Simulation summary

Formula, Case, Theory, Remark, Result
α-cristobalite SiO2(101) with 4.9 F per nm², "etch step (*O)2SiF2 + FNO(g) → (*O)SiF3 + *ONO (FNO breaking the Si-O back bond; once the site has reacted with 1 HF), 1.63 nm² cell", transition-state theory on RPBE//r2SCAN+rVV10, r2SCAN+rVV10 missed its lab check on barriers; a lower path may exist, "log₁₀[r(1 Torr, 25 °C)/s⁻¹] for reaction from the gas phase (r per free site) -16.9; log₁₀[r(1 Torr, 250 °C)/s⁻¹] for reaction from the gas phase (r per free site) -9.4; log₁₀[r(1 Torr, 600 °C)/s⁻¹] for reaction from the gas phase (r per free site) -5.2"
"Si(100)-(2×1), with one F on each dimer atom", "etch step (*Si)2(*SiF)CF + HF(g) → (*Si)(*SiF)CHF + *SiF (HF breaking the C-Si back bond; C in place of the reacting Si atom), 1.18 nm² cell", transition-state theory on rev-vdW-DF2//r2SCAN+rVV10, r2SCAN+rVV10 missed its lab check on barriers, "log₁₀[r(1 Torr, 25 °C)/s⁻¹] for reaction from the gas phase (r per free site) -18.6; log₁₀[r(1 Torr, 250 °C)/s⁻¹] for reaction from the gas phase (r per free site) -9.3; log₁₀[r(1 Torr, 600 °C)/s⁻¹] for reaction from the gas phase (r per free site) -4.3; log10 of the rate constant in s⁻¹ for passage from the adsorbed state through the TS at 25 °C -14.3; log10 of the rate constant in s⁻¹ for passage from the adsorbed state through the TS at 250 °C -2.8; log10 of the rate constant in s⁻¹ for passage from the adsorbed state through the TS at 600 °C 3.3"
Si0.5Ge0.5(100)-(2×1) with one Cl per dimer atom, "etch step (*Ge)(*GeCl)(*Si)SiCl + HCl(g) → (*Ge)(*Si)SiCl2 + *GeHCl (HCl breaking the Si-Ge dimer bond), surface area of 1.22 nm² per cell", transition-state theory on r2SCAN+rVV10, this method missed its lab check on barriers; one random arrangement of the alloy, "log10 of the rate of passing over the activation barrier in s⁻¹ per available site, gas reactant at 1 Torr, 25 °C -22.1; log10 of the rate of passing over the activation barrier in s⁻¹ per available site, gas reactant at 1 Torr, 250 °C -11.4; log10 of the rate of passing over the activation barrier in s⁻¹ per available site, gas reactant at 1 Torr, 600 °C -5.5; lg(k/s⁻¹) at 25 °C, reactant already adsorbed -15.4"
Cl/Ge(110), "reaction SiCl2(g) + Cl* → SiCl3* (insertion in a surface bond) at a surface Ge atom, A = 1.36 nm² per surface cell", transition-state theory on ωB97M-V//r2SCAN+rVV10, not checked against measurements; includes the strain of a crowded layer, log10 of the gas-surface reaction rate in s⁻¹ per free site at a reactant gas pressure of 1 Torr and 300 °C -2.2; log10 of the gas-surface reaction rate in s⁻¹ per free site at a reactant gas pressure of 1 Torr and 400 °C -1.7; log10 of the gas-surface reaction rate in s⁻¹ per free site at a reactant gas pressure of 1 Torr and 500 °C -1.3; common logarithm of the rate constant in s⁻¹ for the adsorbed reactant to cross the barrier at 300 °C 5.2; common logarithm of the rate constant in s⁻¹ for the adsorbed reactant to cross the barrier at 400 °C 6.1; common logarithm of the rate constant in s⁻¹ for the adsorbed reactant to cross the barrier at 500 °C 6.8